First-principles data

Within DFT-r2SCAN, Gd<sub>2</sub>LiRbS<sub>4</sub> (Cmcm, No. 63) is found to have a mean local plus induced spin moment per Gd atom of 7 μB.
Within DFT-r2SCAN, RhRu<sub>3</sub>Ti<sub>4</sub> (Pmmm, No. 47) is found to have a shear modulus μ of 105 GPa, a Young modulus of 272 GPa, a negative ratio of transverse to axial strain of 0.30, a crystal density of 8.57 g/cc, a bulk modulus B of 225 GPa and a universal anisotropy of 0.24.